DFT results

Mg₆SeSTe₄ [C2/m, No. 12]
functional: PBEsol
mean interatomic distance between selenium and its 6 nearest neighbouring atoms: 2.792 Å
mean interatomic distance between sulfur and its 6 nearest neighbouring atoms: 2.699 Å

Pb₉Cd₃SeS₅Te₆ [Cm, No. 8]
functional: r2SCAN
mean interatomic distance between selenium and its 6 nearest neighbouring atoms: 3.074 Å
mean interatomic distance between sulfur and its 6 nearest neighbouring atoms: 3.012 Å

ordered Ti₄CSe₀.₅S₀.₅ [C222, No. 21]
functional: PBE
mean interatomic distance between selenium and its 6 nearest neighbouring atoms: 2.362 Å

SnGe₂Te₂Se [P1, No. 1]
functional: PBEsol
mean interatomic distance between selenium and its 6 nearest neighbouring atoms: 2.946 Å